{"compound": "rutile (titanium(IV) oxide)", "system": "uniaxial strain ε = -1.2% along [001]", "method": "PET-OMAD-S (machine-learned potential)", "E(ε) − E(0) [meV/atom]": 1.749, "uniaxial stress (tension positive) [GPa]": -4.471}
{"compound": "Bi2FeO6Ru", "space_group": "#146", "system": "+2% biaxial strain in (0001), no Poisson relaxation", "method": "PET-OMat-S (machine-learned potential)", "E(ε) − E(0) [meV/atom]": 9.636, "⟨σ_∥⟩ (tension positive) [GPa]": 5.510}
{"compound": "BaSrW2O8", "space_group": "I-4", "system": "+2.25% biaxial strain in the (001) plane", "method": "LAK", "E(ε) − E(0) [meV/atom]": 5.277, "⟨σ_∥⟩ (tension positive) [GPa]": 2.567}
{"compound": "GeNiPdSi", "space_group": "#26", "system": "uniaxial strain ε = +2.4% along [100]", "method": "PET-OMat-S (machine-learned potential)", "E(ε) − E(0) [meV/atom]": 1.101, "uniaxial stress (tension positive) [GPa]": 1.118}
{"compound": "ordered Na0.5Li0.5S", "space_group": "#194", "system": "(0001) plane strained biaxially by -1.5%", "method": "revTPSS", "E(ε) − E(0) [meV/atom]": 2.329, "⟨σ_∥⟩ (tension positive) [GPa]": -1.180}
{"compound": "wurtzite indium monoantimonide", "space_group": "#186", "system": "(0001) plane strained biaxially by -2%", "method": "PET-OMAD-S (machine-learned potential)", "E(ε) − E(0) [meV/atom]": 7.087, "⟨σ_∥⟩ (tension positive) [GPa]": -1.699}
{"compound": "chalcopyrite CGSe", "system": "(001) plane strained biaxially by +0.8%", "method": "SevenNet-0 (machine-learned potential)", "E(ε) − E(0) [meV/atom]": 0.488, "⟨σ_∥⟩ (tension positive) [GPa]": 0.431}
{"compound": "Pb4Se5Sn", "space_group": "#166", "system": "(0001) plane strained biaxially by +0.5%", "method": "GFN1-xTB (tight binding)", "E(ε) − E(0) [meV/atom]": 0.343, "⟨σ_∥⟩ (tension positive) [GPa]": 0.435}
{"compound": "ordered In0.5Ga0.5Sb", "space_group": "#156", "system": "(0001) plane strained biaxially by -3%", "method": "LDA", "E(ε) − E(0) [meV/atom]": 19.70, "⟨σ_∥⟩ (tension positive) [GPa]": -3.606}
{"compound": "Fe6SnAs", "space_group": "P-6m2", "system": "-1% biaxial strain in the (0001) plane", "method": "CHGNet 0.3.0 (machine-learned potential)", "E(ε) − E(0) [meV/atom]": 1.011, "⟨σ_∥⟩ (tension positive) [GPa]": -1.397}
{"compound": "InS", "space_group": "I4/mcm", "system": "+0.75% uniaxial strain along [001]", "method": "SevenNet-0 (machine-learned potential)", "E(ε) − E(0) [meV/atom]": 0.267, "uniaxial stress (tension positive) [GPa]": 0.444}
{"compound": "ordered CdS0.5Te0.5", "space_group": "#115", "system": "(110) plane strained biaxially by +1.5%", "method": "WC", "E(ε) − E(0) [meV/atom]": 1.656, "⟨σ_∥⟩ (tension positive) [GPa]": 0.571}